## diamond cubic Si (space group Fd-3m), interstitial Re, charge 0, spin 1/2, about D2 symmetry, nucleus: Re with 10 Si at 2.45 to 2.73 Å, part of the defect and with the most spin
HSE06 results
remark: transition-metal guests' couplings missed their lab check; sensitive to the k-mesh; the orbital term is left out, and may be large
¹⁸⁷Re A-tensor principal component (smallest in magnitude): 60.0 MHz
¹⁸⁷Re HFC tensor eigenvalue with the second-largest absolute value: -69.5 MHz
largest-magnitude principal value of A(¹⁸⁷Re): -201 MHz
core-polarization part of the isotropic ¹⁸⁷Re hyperfine coupling: -501 MHz